- initially clean α-Al2O3(0001) surface with 7.3 O atoms per nm² each replaced by 2 F, simulation cell with a 1.37 nm² cross-section parallel to the surface: HSE06//r2SCAN+rVV10 (remark: a rebuilt layer, which a real surface needn't reach) shift of the vacuum level from the unmodified surface, relative to the potential deep in the slab 2.83 eV
- silanol-terminated alpha-cristobalite SiO2 (101) surface, 4.9 OH nm⁻², all single silanols, etch step (*O)2(*S)SiF + H2O(g) → (*O)(*S)SiF(OH) + *OH (H2O breaking the Si-O back bond; S in place of one of the site's O neighbours), simulation cell with a 1.63 nm² cross-section parallel to the surface: ωB97M-V//r2SCAN+rVV10 (remark: not checked against measurements) adsorption energy of the reactant in the initial state, negative when bound -0.60 eV, reaction energy from the separated reactants to the product 0.36 eV, reaction energy ΔE = E(product) − E(separated reactants), most favorable site found -0.13 eV
- W_5 cluster adsorbed on bare tetragonal W2N(001) adopting the β-Mo2N structure, lowest-energy isomer identified, without surface reaction: r2SCAN+rVV10 (remark: this method missed its lab check; rests on an intact structure that is metastable against reacting with the surface; the slab's magnetism may be an artefact; the surface is metastable, as it has a lower form) energy per atom to break the cluster up completely into isolated adatoms on the surface 0.93 eV, energy cost of splitting off one atom as an isolated adatom 1.34 eV, E_f/atom, referenced to the bulk metal 1.62 eV, average binding energy per atom of the supported cluster, free-atom reference (positive = bound) 6.73 eV, splitting energy into 3-atom + 2-atom adsorbed clusters 1.91 eV
- the gas-phase reaction Ru(cymene) + Si(OH)4 → RuH(OSi(OH)3)(cymene), second reactant: a molecular model of a silanol, in a model with no Si-H; surface modeled: silica; cymene: p-cymene: ωB97M-V//ωB97X-D3(BJ) (ωB97X-V for some structures) (remark: not checked against measurements; another of the model's groups binds in the highest saddle, which may lie too low) ΔH‡ (298 K, singlet path, vs. separated reactants) -32.9 kJ/mol
- reaction HfCl2(NH2)2(g) + e⁻ → HfCl(NH2)2(g) + Cl⁻(g): r2SCAN-D4//ωB97X-D3(BJ) (remark: not checked against measurements) thermochemical threshold at 0 K 1.79 eV
- aqueous cleavage of the Si-Si bond of SiH(OSiH3)(SiH3)-SiH3 (a cluster model of silicon's native oxide) by HF, 3 added explicit waters, c(etchant) = 1 mol/L, along the associative path: ωB97M-V/C-PCM//B3LYP-D4 (remark: this method missed its lab check) ΔG‡ at 25 °C (maximum rise in G from the reactants or any prior minimum) 99.0 kJ/mol, log10 of the per-bond transition state theory rate in s⁻¹ at 25 °C in 1 M etchant -4.6
- gas-phase DEA pathway of Zn(NCO)2 with Zn(NCO)⁻ as the ionic fragment and NCO as the neutral fragment: PBE0-D3(BJ)//ωB97X-D3(BJ) (remark: not checked against measurements) thermochemical threshold at 0 K 2.16 eV
- the gas-phase dissociation SiHMe2Cl⁺ → SiHMe2 + Cl⁺: ωB97M-V//ωB97X-D3(BJ) (remark: not checked against measurements) E_diss at 0 K 7.93 eV
- aqueous cleavage of the Si-N bond of Si(OH)3-N(SiH3)2 (a cluster model of silicon nitride) by HO2⁻ (keeping its O-O bond), 3 added explicit waters, c(etchant) = 1 mol/L, along the associative path: ωB97M-V/SMD//B3LYP-D4 (remark: this method missed its lab check) ΔE_el(separated reactants → reactant complex) -85.5 kJ/mol, electronic energy of TS1 (Si–O bond formation) relative to the isolated reactants -50.8 kJ/mol, electronic energy of INT1 (adduct) relative to the isolated reactants -71.7 kJ/mol, second-step (H transfer) transition-state electronic energy relative to the reactants at infinite separation -13.0 kJ/mol, electronic energy of the addition intermediate Int2 relative to the separated-reactant asymptote -16.9 kJ/mol, electronic energy of the silicon–nitrogen bond cleavage transition state (TS3) referenced to the infinitely separated reactants -24.9 kJ/mol
- amorphous HfO2 surface with an OH density of 6.7 nm⁻², reaction O-H* + Hf(NMe2)4 → O-Hf(NMe2)3* + HNMe2 (Hf(NMe2)4 = tetrakis(dimethylamido)hafnium) at a full inhibitor layer of pivalic acid (bound by tBuCOOH + OH* → C5H9O2* + H2O; 3.3 per nm²), 10 Pa gas pressure, 1.19 nm² cell: transition-state theory on r2SCAN+rVV10 (remark: not checked against measurements; a surface atom is drawn up, over an unknown barrier; an unconfirmed saddle; one patch of a glass that a learned potential made; with estimated vibrations) Arrhenius activation energy referenced to the adsorbed state at 250 °C 2.51 eV, log10 of the first-order pre-exponential factor for reaction of the adsorbed species in s⁻¹ at 250 °C 9.9, log10 k_fwd (k_fwd in s⁻¹, adsorbed reactant) at 250 °C -14.3, log10 of the reverse rate constant in s⁻¹ at 250 °C 7.2, log10 of the reactive sticking coefficient at 250 °C -28.4
- a-InZnO (In:Zn = 1:5), O atom (bonded to 4 Zn; 3.98 Å from the defect) at an O vacancy holding two H (charge +2; as one H on metal and a hydroxyl; the missing O was bonded to 3 In; nearest metals In at 2.1 Å, In at 2.2 Å, In at 2.9 Å, Zn at 3.5 Å and In at 3.6 Å): r²SCAN (remark: not checked against measurements; a learned potential made the glass; without the cell's charged background, about 0.2 eV higher per unit of positive charge; with the core hole its sign may differ) initial-state ΔBE(O 1s) vs. the O mean in the defect-free film 0.08 eV, initial-state ΔBE(O 1s) vs. the same atom without the defect 0.10 eV
- surface reaction cyclo[CH(CH2CH3)CH2CH2CH2CH2](ads) → cyclo[C(CH2CH3)CH2CH2CH2CH2](ads) + H(ads) on Rh(111): harmonic transition-state theory on RPBE//rev-vdW-DF2 (remark: the reactant is unbound in this method, so this means little) lg(k_fwd/s⁻¹) at 200 °C 0.2, lg(k_fwd/s⁻¹) at 300 °C 2.3, lg(k_fwd/s⁻¹) at 400 °C 3.8
- reaction cyclo[C(CH3)(O)CHCHCHCH]* → (MeCp)* + O* on Ir(211): RPBE//rev-vdW-DF2 transition-state energy relative to the adsorbed reactant 1.33 eV
- cleavage of iodine from surface-bound AlI4, with AlI3 and I both staying adsorbed, on θ-CuAl2(001) terminated by aluminum: harmonic transition-state theory on RPBE//rev-vdW-DF2 (remark: an adsorbate has partly split) lg(k_fwd/s⁻¹) at 200 °C 11.1, lg(k_fwd/s⁻¹) at 300 °C 11.3, lg(k_fwd/s⁻¹) at 400 °C 11.4
- fragmentation of surface-bound Al(CH3CH(CH3)O)I into AlI and CH3CH(CH3)O adsorbates on the aluminum-terminated (110) facet of Al3Ti: rev-vdW-DF2 (remark: this method missed its lab check; the saddle has no imaginary mode on a rigid slab) transition-state energy relative to the adsorbed reactant 0.79 eV
- Ce-doped monoclinic Hf0.5Zr0.5O2 (P21/c) with 12.5% of cation sites substituted, on a (001) polar-phase template at +2% epitaxial strain, in its own energetically favored orientation, one Hf14Zr14Ce4O64 quasirandom configuration: HSE06 on r2SCAN+rVV10 geometries (remark: not checked against measurements) theoretical band gap (counting any defect levels) 3.94 eV
- ScAl in Pm-3m, cubic, Sc on Al's site paired with one Al vacancy: r²SCAN (remark: this method missed its lab check on diffusion in compounds; uses lower magnetic states in which it wasn't relaxed) activation energy for migration 1.78 eV, activation energy for diffusion (formation + migration), stoichiometric crystal at 300 °C 3.54 eV, migration barrier relative to the lowest metastable state along the path 1.72 eV
- dissociation of adsorbed C2H6 into 2 adsorbed CH3 on the Co/Si-terminated CoSi2(110) surface: rev-vdW-DF2 (remark: not checked against measurements) reaction energy E_rxn, non-interacting separate adsorbates -0.11 eV
- elementary step CHCCHCHCC* + O* → CCCHCHCC* + OH* on Mo(111): r2SCAN+rVV10//rev-vdW-DF2 (remark: not checked against measurements) reaction energy E_rxn, non-interacting separate adsorbates 0.37 eV
- Ni2Ga3 in P-3m1, r2SCAN structure: LAK resistivity–mean free path product for transport along a, constant-λ approximation 12.2 ×10⁻¹⁶ Ω m², ρ₀λ product along c (constant mean free path approximation) 20.0 ×10⁻¹⁶ Ω m², ρ×λ figure of merit (constant mean free path, from the isotropic average of the conductivity tensor) 14.0 ×10⁻¹⁶ Ω m²
- adsorbed H2S on Si(111):F with every surface Si site bearing one F, adsorbed as the whole molecule, 0.87 per square nanometre: r2SCAN+rVV10 (remark: not checked against measurements; an idealized termination) adsorption energy E_ads (negative = exothermic) -0.18 eV
- non-crystalline InGaZnO4 formed by cooling at 3 kelvin per picosecond, O atom (bonded to 1 In, 2 Ga and 1 Zn; 3.00 Å from the defect) at interstitial H (charge +1; as a hydroxyl; nearest metals Ga at 2.5 Å, Ga at 2.5 Å, In at 2.7 Å, In at 2.7 Å and In at 3.0 Å): LAK on r2SCAN geometries (remark: such values missed their lab check; a learned potential made the glass) nuclear quadrupole coupling constant C_Q of ¹⁷O 3.20 MHz
- the reaction Ru(dmpd)2* → Ru(CH3C(CH)CHC(CH2)CH3)(dmpd)* + H* on Ru(0001), dmpd: 2,4-dimethylpentadienyl: rev-vdW-DF2 (remark: this method missed its lab check; the barrier may be too low, as DFT didn't follow the whole path; no saddle, as the path falls straight to the products; the top lies below the separated reactants or products) activation energy along the proposed path, from the adsorbed reactant -0.03 eV, energy of the highest point on the proposed path relative to the gas-phase reactant -1.14 eV
- planar-constrained hexagonal h-Al0.67Sc0.33N with 16.7% of the cations replaced by Ga, lattice-matched in plane to wurtzite (0001), biaxially strained by 0%, one SQS supercell (Al24Sc16Ga8N48): r²SCAN (remark: not checked against measurements) lattice parameter a 3.273 Å, c-axis lattice parameter 4.596 Å
- gaseous SiCl2(NCO), name: dichloro(isocyanato)silicon: ωB97X-D3(BJ) Hirshfeld charge of the silicon atom 0.37 e, Hirshfeld charge q(Cl) per atom -0.10 e, Hirshfeld charge on the isocyanato ligand -0.17 e, Hirshfeld spin population ρ_spin(Si) 0.67, unpaired spin population on each chlorine from Hirshfeld analysis 0.11, Hirshfeld spin population on the isocyanato ligand 0.11
- Al at the Mo(110)/α-quartz SiO2(0001) coincidence interface with O-terminated SiO2, one solute atom per 1.19 nm², with SiO2 strained -0.9% and -4.3% to fit a 17:6 surface-cell match at 4.7° rotation: RPBE (remark: the same calculation in r2SCAN missed its lab check; an idealized interface, with no sites tried inside the SiO2; the partner has distorted; the conductor would break within itself first; the fracture surfaces are metastable; the bare oxygen-rich face may have a lower form) Rice-Wang embrittlement energy per solute atom, signed negative for embrittlers and positive for cohesion enhancers, solute ending up on the Mo fracture surface -0.17 eV
- oxygen vacancy (V_O) in amorphous indium gallium oxide with In:Ga = 1:1, model 4 (180 atoms/cell), Fermi level at E_C, reservoir ½O2: r²SCAN (remark: a learned potential made the glass; not checked against measurements) formation energy E^f[X^q] of the lowest-energy site, q = 0 2.25 eV
- gaseous Al(N(CH3)2)2(Me-amd), 10 Pa in 100 Pa of N2, Me-amd: N,N'-dimethylacetamidinate: unimolecular rate theory on r2SCAN-D4//PBE0-D3(BJ) (remark: the same calculation in ωB97M-V missed its lab check on main-group rates) log₁₀ of the overall single-step unimolecular decomposition rate (s⁻¹) at 100 °C -14.0, log₁₀ of the overall single-step unimolecular decomposition rate (s⁻¹) at 200 °C -7.2, log₁₀ of the overall single-step unimolecular decomposition rate (s⁻¹) at 300 °C -3.3, log₁₀ of the overall single-step unimolecular decomposition rate (s⁻¹) at 400 °C -1.0, onset temperature of one-step unimolecular decomposition, criterion k_tot = 0.01 s⁻¹ 355 °C
- gas-phase dissociative ionization e⁻ + ZnEt(SH) → ZnEt + SH⁺ + 2 e⁻: CCSD(T)//ωB97X-D3(BJ) (remark: not checked against measurements) thermochemical threshold at 0 K 14.07 eV
- gaseous FeCpH(CO)2⁻, doublet, anion of: dicarbonyl(cyclopentadienyl)hydridoiron: PBE0-D3(BJ)//ωB97X-D3(BJ) quartet–doublet electronic energy gap (E_Q − E_D) 0.54 eV
- lone palladium adatom on suspended monolayer 1H-MoTe2 with one oxygen dopant replacing an Te atom of the upper face: HSE06+rVV10 on r2SCAN+rVV10 geometries (remark: not checked against measurements) top-to-bottom penetration barrier (E_b) from the as-landed adsorbed state 1.42 eV, energy barrier for penetration through the sheet from below, measured from the landing site 1.63 eV
- cyclo[C(O)CCHCHCHCHCHCH] adsorbed on Cu(111): optB88-vdW//rev-vdW-DF2 (remark: the same calculation in rev-vdW-DF2 missed its lab check) E_form (ref. H2O(g), CH4(g), H2(g)) 10.61 eV